AsNaO4Zn (#82) by DFT-LDA → ΔHf -1.78 eV/atom
CuGa5Zr3 (#189) by DFT (PBEsol) → ΔHf -0.54 eV/atom
α-As2Te3 (#12) by SevenNet-0+D3(BJ) (machine-learned potential) → ΔHf -0.03 eV/atom; vs measured: formation enthalpy -37.7 kJ/mol (monoclinic, 298.15 K)
BeP2Sr2 (#36) by PET-OMat-S (machine-learned potential) → ΔHf -0.90 eV/atom
ordered In0.5Ga0.5As0.5P0.5 (#9) by DFT (PBEsol) → ΔHf -0.27 eV/atom
AgAsPt (#216) by SCAN → ΔHf -0.04 eV/atom
HfPtS6V (#156) by HSE06 hybrid DFT (remark: doubtful: it includes the strain energy of another functional's geometry) → ΔHf -1.03 eV/atom
ordered Cd0.75Hg0.25Se (#160) by r²SCAN+rVV10 → ΔHf -0.60 eV/atom